Relaxed structures from a DFT study of Au on Si's site at the Frank partial of vacancy type in Si (Fd-3m)

They can include metastable forms and reference structures, such as a clean host or a free molecule. Learned potentials proposed many of the starting structures, and made any amorphous part.

The defect in the dipole's cell (AuSi615, charge +1), relaxed in r2SCAN:
616
Lattice="21.269 -20.057 -2.2998 19.0102 20.057 1.6686 0 0 15.3992" pbc="T T T"
Si 34.032 -6.054 -0.568
Si 34.048 -3.662 -0.583
Si 36.279 -2.79 -0.598
Si 31.852 -7.051 -0.539
Si 29.625 -3.186 -0.546
Si 22.985 -13.38 -0.354
Si 23.016 -11.027 -0.361
Si 29.703 -10.596 -0.44
Si 25.246 -10.155 -0.39
Si 25.282 -7.795 -0.392
Si 20.73 -7.293 -0.356
Si 27.473 -6.792 -0.425
Si 20.726 -4.986 -0.356
Si 27.514 -4.415 -0.405
Si 16.347 -4.163 -0.351
Si 22.924 -4.206 -0.363
Si 18.428 -17.275 -0.319
Si 20.7 -16.52 -0.333
Si 20.728 -14.17 -0.331
Si 16.174 -13.321 -0.29
Si 16.189 -10.958 -0.286
Si 18.471 -10.338 -0.323
Si 18.491 -8.019 -0.335
Si 14.017 -6.878 -0.291
Si 14.039 -4.543 -0.331
Si 22.761 -1.925 -0.316
Si 24.864 -1.097 -0.261
Si 11.753 -9.714 -0.188
Si 11.726 -7.325 -0.159
Si 24.873 1.167 -0.154
Si 7.351 -6.054 -0.079
Si 7.386 -3.635 -0.036
Si 9.656 -2.887 -0.043
Si 0.557 0.395 0.033
Si 2.807 -0.379 0.052
Si 7.306 0.439 0.139
Si 27.146 1.377 0.111
Si 9.545 -0.349 0.248
Si 30.773 0.352 1.159
Si 32.92 -2.877 1.344
Si 13.196 -1.368 1.265
Si 32.993 -0.439 1.256
Si 39.705 -0.378 1.331
Si 37.465 0.398 1.321
Si 30.721 -6.342 1.401
Si 30.753 -3.923 1.375
Si 15.477 -1.137 1.413
Si 30.612 2.901 1.395
Si 32.878 3.655 1.388
Si 32.91 6.075 1.422
Si 26.356 -13.256 1.544
Si 26.384 -10.879 1.53
Si 28.566 -9.883 1.492
Si 28.606 -7.494 1.487
Si 24.114 -7.136 1.539
Si 26.304 -3.857 1.532
Si 19.605 -1.918 1.547
Si 15.454 1.128 1.506
Si 28.542 7.356 1.496
Si 28.514 9.743 1.525
Si 21.846 -17.285 1.592
Si 24.106 -16.488 1.58
Si 17.306 -14.124 1.628
Si 24.127 -14.125 1.569
Si 19.583 -13.422 1.6
Si 19.611 -11.083 1.597
Si 21.865 -10.314 1.569
Si 15.099 -10.095 1.646
Si 21.887 -7.982 1.564
Si 15.099 -7.75 1.63
Si 17.389 -7.241 1.593
Si 17.413 -4.943 1.578
Si 24.116 -4.809 1.551
Si 19.63 -4.224 1.57
Si 12.966 -3.653 1.593
Si 21.743 -1.142 1.601
Si 17.566 1.95 1.565
Si 23.93 4.201 1.649
Si 26.233 4.58 1.631
Si 26.252 6.912 1.608
Si 21.768 8.052 1.65
Si 24.069 10.985 1.612
Si 24.085 13.346 1.628
Si 12.826 -10.646 1.72
Si 26.075 -1.566 1.668
Si 21.702 1.157 1.655
Si 23.839 1.931 1.736
Si 17.344 4.225 1.672
Si 12.764 4.418 1.738
Si 19.536 5.009 1.66
Si 19.533 7.317 1.671
Si 14.979 7.806 1.716
Si 15.012 10.166 1.723
Si 21.786 10.369 1.651
Si 17.238 11.045 1.691
Si 17.27 13.397 1.694
Si 19.524 14.192 1.67
Si 19.554 16.542 1.681
Si 21.828 17.295 1.67
Si 8.409 -6.995 1.83
Si 10.654 -6.367 1.792
Si 10.661 -3.948 1.839
Si 12.79 6.796 1.757
Si 10.554 10.6 1.777
Si 3.968 -3.549 1.92
Si 6.241 -2.802 1.907
Si 10.685 3.142 1.936
Si 6.218 3.661 1.942
Si 6.228 6.056 1.916
Si 8.407 7.056 1.883
Si 6.185 -0.388 2.038
Si 3.944 0.408 1.993
Si 3.981 2.802 1.954
Si 27.687 0.127 2.065
Si 10.574 0.674 2.229
Si 29.712 -0.682 3
Si 12.627 -0.117 3.135
Si 36.316 -0.396 3.231
Si 34.085 0.403 3.199
Si 31.861 -7.067 3.32
Si 34.033 -6.054 3.282
Si 34.05 -3.659 3.268
Si 29.585 -3.152 3.268
Si 36.279 -2.79 3.253
Si 34.019 2.818 3.299
Si 36.288 3.569 3.282
Si 29.607 3.976 3.349
Si 29.705 -10.601 3.409
Si 27.469 -6.798 3.42
Si 27.501 -4.421 3.431
Si 16.453 -1.901 3.37
Si 14.25 1.584 3.436
Si 29.612 6.396 3.397
Si 31.855 7.022 3.361
Si 18.417 -17.278 3.536
Si 20.694 -16.524 3.521
Si 20.724 -14.174 3.522
Si 22.982 -13.384 3.498
Si 23.013 -11.032 3.49
Si 18.467 -10.343 3.527
Si 25.243 -10.16 3.46
Si 18.485 -8.024 3.516
Si 25.278 -7.801 3.457
Si 20.724 -7.299 3.493
Si 20.718 -4.993 3.493
Si 14.031 -4.548 3.521
Si 16.336 -4.17 3.503
Si 22.917 -4.215 3.48
Si 22.738 -1.936 3.529
Si 18.594 -1.134 3.466
Si 18.532 1.166 3.512
Si 25.157 7.792 3.53
Si 25.16 10.132 3.529
Si 27.437 10.674 3.467
Si 16.169 -13.324 3.56
Si 16.185 -10.961 3.564
Si 14.011 -6.882 3.561
Si 24.839 -1.106 3.566
Si 20.667 1.945 3.561
Si 27.3 3.692 3.56
Si 13.964 3.864 3.638
Si 20.632 4.249 3.578
Si 16.148 4.816 3.608
Si 22.845 4.978 3.566
Si 16.147 7.145 3.631
Si 22.87 7.275 3.567
Si 18.37 7.999 3.602
Si 18.389 10.332 3.61
Si 20.641 11.109 3.581
Si 20.67 13.446 3.59
Si 16.128 14.136 3.625
Si 22.949 14.145 3.563
Si 16.151 16.499 3.625
Si 18.407 17.302 3.612
Si 11.75 -9.715 3.663
Si 11.722 -7.327 3.692
Si 24.815 1.159 3.687
Si 11.655 7.492 3.696
Si 11.692 9.882 3.696
Si 13.872 10.883 3.656
Si 13.903 13.259 3.652
Si 7.352 -6.054 3.773
Si 7.387 -3.635 3.814
Si 9.659 -2.887 3.808
Si 9.549 6.322 3.806
Si 2.809 -0.38 3.912
Si 0.559 0.395 3.898
Si 27.086 1.405 3.882
Si 7.356 2.876 3.87
Si 9.539 3.89 3.855
Si 7.308 0.439 3.986
Si 9.547 -0.349 4.096
Si 30.718 0.372 4.979
Si 13.189 -1.367 5.124
Si 32.945 -0.432 5.086
Si 30.712 -6.325 5.238
Si 30.728 -3.895 5.197
Si 32.902 -2.87 5.184
Si 39.679 -0.378 5.186
Si 37.422 0.395 5.177
Si 30.599 2.912 5.238
Si 32.869 3.654 5.236
Si 28.567 -9.885 5.339
Si 28.607 -7.497 5.329
Si 15.469 -1.138 5.281
Si 32.905 6.074 5.271
Si 28.538 7.355 5.343
Si 21.848 -17.286 5.44
Si 24.108 -16.488 5.429
Si 24.128 -14.125 5.419
Si 26.357 -13.256 5.393
Si 19.605 -11.088 5.448
Si 26.385 -10.88 5.379
Si 21.861 -10.319 5.42
Si 21.882 -7.986 5.414
Si 17.386 -7.245 5.444
Si 24.109 -7.141 5.387
Si 17.409 -4.946 5.43
Si 24.108 -4.814 5.395
Si 19.627 -4.227 5.421
Si 26.297 -3.866 5.371
Si 12.964 -3.654 5.446
Si 19.603 -1.921 5.403
Si 15.444 1.127 5.378
Si 26.242 6.936 5.448
Si 28.512 9.743 5.375
Si 17.293 -14.131 5.481
Si 19.574 -13.427 5.452
Si 15.095 -10.1 5.497
Si 15.096 -7.755 5.481
Si 26.039 -1.578 5.488
Si 21.743 -1.145 5.454
Si 21.658 1.156 5.498
Si 17.552 1.951 5.45
Si 17.341 4.227 5.522
Si 23.916 4.207 5.488
Si 26.214 4.612 5.457
Si 19.534 5.012 5.504
Si 19.531 7.319 5.522
Si 21.765 8.056 5.493
Si 21.785 10.372 5.498
Si 17.238 11.044 5.543
Si 24.068 10.988 5.465
Si 24.086 13.348 5.48
Si 17.27 13.396 5.547
Si 19.525 14.191 5.523
Si 19.553 16.541 5.535
Si 21.828 17.293 5.523
Si 12.821 -10.651 5.571
Si 10.652 -6.372 5.644
Si 23.784 1.938 5.564
Si 12.764 4.418 5.59
Si 12.789 6.798 5.609
Si 14.979 7.805 5.567
Si 15.011 10.165 5.575
Si 10.558 10.589 5.633
Si 8.407 -7 5.682
Si 10.66 -3.951 5.691
Si 8.408 7.052 5.733
Si 3.97 -3.55 5.771
Si 6.242 -2.802 5.757
Si 27.645 0.122 5.812
Si 3.954 0.408 5.843
Si 3.984 2.802 5.804
Si 10.682 3.144 5.788
Si 6.22 3.661 5.792
Si 6.229 6.055 5.766
Si 6.193 -0.388 5.888
Si 10.564 0.677 6.078
Si 29.637 -0.687 6.811
Si 12.61 -0.118 6.989
Si 34.021 -6.047 7.133
Si 34.026 -3.652 7.116
Si 29.571 -3.147 7.109
Si 36.261 -2.79 7.105
Si 36.262 -0.397 7.094
Si 34 0.397 7.065
Si 36.27 3.562 7.135
Si 31.839 -7.036 7.175
Si 16.469 -1.9 7.229
Si 33.99 2.812 7.155
Si 29.592 3.976 7.196
Si 29.604 6.395 7.248
Si 31.849 7.017 7.211
Si 22.983 -13.383 7.347
Si 23.014 -11.031 7.34
Si 29.702 -10.594 7.262
Si 25.244 -10.16 7.309
Si 25.277 -7.801 7.304
Si 20.722 -7.302 7.344
Si 27.47 -6.808 7.262
Si 20.717 -4.995 7.343
Si 27.502 -4.433 7.265
Si 22.916 -4.219 7.328
Si 18.615 -1.133 7.331
Si 14.228 1.584 7.295
Si 27.434 10.666 7.32
Si 18.42 -17.278 7.38
Si 20.696 -16.523 7.367
Si 20.725 -14.173 7.37
Si 16.153 -13.336 7.414
Si 16.176 -10.972 7.415
Si 18.461 -10.348 7.379
Si 18.482 -8.029 7.367
Si 14.009 -6.886 7.412
Si 14.033 -4.55 7.373
Si 16.34 -4.169 7.357
Si 22.741 -1.94 7.384
Si 24.846 -1.116 7.408
Si 18.562 1.167 7.384
Si 20.706 1.947 7.443
Si 27.278 3.75 7.378
Si 20.621 4.251 7.424
Si 22.822 4.991 7.397
Si 22.863 7.284 7.413
Si 25.152 7.785 7.385
Si 25.157 10.127 7.383
Si 20.643 11.105 7.432
Si 20.673 13.443 7.441
Si 22.951 14.144 7.415
Si 11.744 -9.728 7.515
Si 11.72 -7.335 7.544
Si 24.739 1.151 7.507
Si 13.964 3.867 7.489
Si 16.151 4.819 7.461
Si 16.147 7.147 7.483
Si 18.371 7.999 7.454
Si 18.391 10.331 7.461
Si 13.87 10.885 7.508
Si 13.898 13.262 7.506
Si 16.124 14.137 7.478
Si 16.145 16.501 7.479
Si 18.402 17.302 7.465
Si 7.351 -6.055 7.623
Si 26.99 1.478 7.561
Si 11.655 7.493 7.551
Si 11.69 9.884 7.555
Si 7.386 -3.636 7.664
Si 9.657 -2.888 7.658
Si 0.562 0.394 7.738
Si 7.356 2.876 7.72
Si 9.538 3.892 7.707
Si 9.548 6.323 7.658
Si 2.811 -0.38 7.755
Si 7.308 0.439 7.838
Si 9.544 -0.349 7.947
Si 30.544 0.371 8.871
Si 32.881 -2.883 9.047
Si 13.182 -1.368 8.972
Si 32.852 -0.458 8.966
Si 39.688 -0.379 9.021
Si 37.437 0.395 9.005
Si 30.691 -6.294 9.105
Si 30.684 -3.845 9.08
Si 15.462 -1.137 9.127
Si 30.547 2.887 9.093
Si 32.837 3.636 9.095
Si 32.882 6.053 9.123
Si 26.357 -13.254 9.243
Si 26.384 -10.877 9.23
Si 28.564 -9.877 9.193
Si 28.597 -7.484 9.188
Si 24.117 -7.138 9.237
Si 24.117 -4.809 9.241
Si 26.312 -3.889 9.21
Si 15.438 1.128 9.226
Si 28.526 7.332 9.201
Si 28.507 9.728 9.23
Si 21.848 -17.286 9.288
Si 24.108 -16.488 9.278
Si 17.3 -14.127 9.327
Si 24.129 -14.125 9.268
Si 19.579 -13.423 9.299
Si 19.61 -11.083 9.297
Si 21.865 -10.313 9.27
Si 15.072 -10.127 9.347
Si 21.89 -7.979 9.263
Si 15.085 -7.773 9.331
Si 17.381 -7.251 9.295
Si 17.414 -4.95 9.282
Si 19.638 -4.223 9.275
Si 12.962 -3.656 9.295
Si 19.636 -1.916 9.267
Si 26.166 -1.589 9.254
Si 21.786 -1.135 9.322
Si 27.787 0.137 9.306
Si 17.547 1.951 9.3
Si 23.893 4.224 9.311
Si 26.192 4.59 9.315
Si 26.234 6.921 9.309
Si 21.768 8.05 9.35
Si 24.068 10.983 9.319
Si 24.086 13.345 9.332
Si 12.788 -10.697 9.421
Si 21.734 1.164 9.382
Si 17.346 4.228 9.376
Si 12.764 4.418 9.441
Si 19.541 5.012 9.362
Si 19.532 7.318 9.374
Si 14.98 7.806 9.417
Si 15.013 10.165 9.424
Si 21.786 10.367 9.352
Si 17.239 11.044 9.392
Si 17.271 13.396 9.395
Si 19.526 14.19 9.372
Si 19.556 16.539 9.383
Si 21.829 17.294 9.372
Si 8.406 -7 9.531
Si 10.651 -6.373 9.493
Si 10.658 -3.952 9.54
Si 23.882 1.956 9.46
Si 12.791 6.796 9.46
Si 10.548 10.609 9.486
Si 3.97 -3.55 9.62
Si 6.241 -2.802 9.607
Si 10.683 3.144 9.638
Si 6.22 3.662 9.642
Si 6.229 6.056 9.616
Si 8.407 7.057 9.584
Si 6.189 -0.388 9.737
Si 3.951 0.409 9.691
Si 3.984 2.802 9.653
Si 10.564 0.677 9.929
Si 12.609 -0.119 10.839
Si 36.27 -2.792 10.946
Si 29.589 -0.545 10.932
Si 36.288 -0.399 10.906
Si 34.04 0.402 10.876
Si 31.848 -7.05 11.01
Si 34.027 -6.053 10.978
Si 34.039 -3.659 10.965
Si 29.517 -3.09 11.015
Si 34.003 2.815 10.996
Si 36.278 3.565 10.978
Si 29.703 -10.595 11.11
Si 27.464 -6.791 11.125
Si 27.475 -4.411 11.148
Si 16.46 -1.901 11.07
Si 14.228 1.584 11.145
Si 29.452 3.793 11.079
Si 29.519 6.294 11.109
Si 31.79 6.945 11.065
Si 18.422 -17.277 11.227
Si 20.697 -16.523 11.215
Si 20.727 -14.173 11.218
Si 22.984 -13.383 11.196
Si 23.015 -11.03 11.189
Si 18.479 -10.323 11.225
Si 25.245 -10.157 11.16
Si 18.51 -7.997 11.214
Si 25.276 -7.797 11.159
Si 20.758 -7.253 11.191
Si 20.777 -4.93 11.191
Si 14.031 -4.551 11.22
Si 16.338 -4.17 11.203
Si 22.994 -4.119 11.18
Si 22.955 -1.803 11.207
Si 18.604 -1.134 11.169
Si 18.562 1.166 11.226
Si 27.049 3.509 11.244
Si 25.155 7.776 11.245
Si 25.159 10.121 11.237
Si 27.434 10.667 11.169
Si 16.17 -13.319 11.258
Si 16.193 -10.954 11.263
Si 14.008 -6.887 11.26
Si 25.128 -0.925 11.254
Si 25.186 1.413 11.321
Si 20.707 1.944 11.286
Si 13.964 3.866 11.339
Si 20.64 4.25 11.28
Si 16.151 4.82 11.311
Si 22.853 4.974 11.269
Si 16.147 7.147 11.333
Si 22.867 7.271 11.271
Si 18.371 7.999 11.305
Si 18.391 10.331 11.311
Si 20.643 11.105 11.283
Si 13.898 13.262 11.349
Si 20.672 13.443 11.291
Si 16.125 14.136 11.323
Si 22.95 14.144 11.265
Si 16.146 16.499 11.321
Si 18.403 17.301 11.31
Si 11.743 -9.729 11.362
Si 11.719 -7.337 11.391
Si 11.654 7.493 11.396
Si 11.691 9.883 11.396
Si 13.87 10.885 11.354
Si 7.351 -6.054 11.472
Si 7.386 -3.636 11.514
Si 9.656 -2.888 11.507
Si 9.548 6.323 11.507
Si 2.81 -0.379 11.604
Si 0.56 0.395 11.583
Au 27.687 1.09 11.564
Si 7.356 2.876 11.57
Si 9.537 3.892 11.556
Si 7.306 0.439 11.687
Si 9.542 -0.349 11.796
Si 13.182 -1.37 12.82
Si 33.041 -0.446 12.828
Si 30.839 0.362 12.805
Si 37.433 0.395 12.848
Si 30.711 -6.317 12.934
Si 30.726 -3.882 12.901
Si 32.917 -2.876 12.892
Si 39.685 -0.378 12.865
Si 32.863 3.65 12.937
Si 28.566 -9.877 13.04
Si 28.604 -7.486 13.036
Si 15.461 -1.139 12.972
Si 30.595 2.874 12.974
Si 32.903 6.065 12.973
Si 21.848 -17.285 13.138
Si 24.108 -16.488 13.128
Si 24.129 -14.124 13.118
Si 19.582 -13.42 13.147
Si 26.358 -13.255 13.093
Si 19.612 -11.08 13.145
Si 26.386 -10.877 13.08
Si 21.865 -10.311 13.117
Si 21.89 -7.977 13.114
Si 17.398 -7.233 13.141
Si 24.113 -7.132 13.09
Si 17.428 -4.934 13.125
Si 24.118 -4.804 13.108
Si 19.652 -4.212 13.115
Si 26.295 -3.855 13.102
Si 12.963 -3.656 13.143
Si 19.669 -1.907 13.076
Si 21.828 -1.134 13.12
Si 15.44 1.126 13.072
Si 17.549 1.951 13.142
Si 28.527 7.332 13.051
Si 28.505 9.728 13.074
Si 17.304 -14.123 13.175
Si 15.102 -10.092 13.195
Si 15.106 -7.747 13.178
Si 21.82 1.164 13.166
Si 23.99 1.943 13.243
Si 17.349 4.228 13.223
Si 23.898 4.217 13.221
Si 26.198 4.54 13.201
Si 19.545 5.012 13.21
Si 26.245 6.884 13.152
Si 19.533 7.318 13.224
Si 21.769 8.048 13.201
Si 21.787 10.366 13.201
Si 17.238 11.045 13.241
Si 24.069 10.983 13.169
Si 24.086 13.345 13.181
Si 17.27 13.397 13.244
Si 19.525 14.191 13.22
Si 19.554 16.54 13.23
Si 21.828 17.294 13.22
Si 12.828 -10.648 13.269
Si 10.651 -6.373 13.341
Si 26.138 -1.558 13.265
Si 12.763 4.419 13.289
Si 12.789 6.798 13.307
Si 14.978 7.807 13.266
Si 15.011 10.167 13.272
Si 10.552 10.6 13.327
Si 8.406 -7.001 13.379
Si 10.658 -3.953 13.389
Si 8.407 7.056 13.433
Si 3.969 -3.548 13.468
Si 6.241 -2.802 13.456
Si 3.95 0.409 13.54
Si 3.983 2.802 13.503
Si 10.682 3.144 13.487
Si 6.219 3.661 13.492
Si 6.228 6.056 13.466
Si 6.189 -0.388 13.587
Si 27.801 0.044 13.761
Si 10.562 0.677 13.778
Si 29.789 -0.752 14.635
Si 12.609 -0.12 14.686
Si 36.342 -0.396 14.788
Si 34.121 0.402 14.768
Si 34.018 2.816 14.847
Si 36.287 3.57 14.829
Si 16.483 -1.895 14.906
Si 29.607 3.971 14.913
Si 31.856 7.019 14.912
Si 18.633 -1.132 14.994
Si 18.603 1.169 15.044
Si 14.226 1.584 14.988
Si 29.612 6.39 14.951
Si 27.434 10.666 15.016
Si 20.758 1.942 15.088
Si 27.305 3.66 15.123
Si 20.63 4.245 15.133
Si 22.831 4.98 15.142
Si 22.871 7.275 15.122
Si 25.162 7.766 15.085
Si 25.162 10.114 15.08
Si 20.643 11.106 15.131
Si 20.672 13.444 15.139
Si 22.949 14.146 15.113
Si 13.965 3.867 15.186
Si 16.152 4.821 15.158
Si 16.146 7.148 15.181
Si 11.654 7.492 15.246
Si 18.37 8 15.153
Si 11.691 9.883 15.245
Si 18.39 10.332 15.16
Si 13.87 10.884 15.204
Si 13.899 13.261 15.199
Si 16.125 14.138 15.172
Si 16.147 16.501 15.171
Si 18.404 17.303 15.158
Si 7.355 2.876 15.42
Si 9.537 3.891 15.406
Si 9.548 6.322 15.356
